First-principles data

crystal	space group	functional	field gradient Vzz (B) [×10²¹ V/m²]	field gradient's asymmetry (B)	quadrupole coupling size (B) [MHz]	highest NQR line (B) [MHz]	field gradient Vzz (S) [×10²¹ V/m²]	field gradient's asymmetry (S)
BS2F3	#15	r²SCAN+rVV10	2.63	0.11	2.58	1.29	-26.6	0.54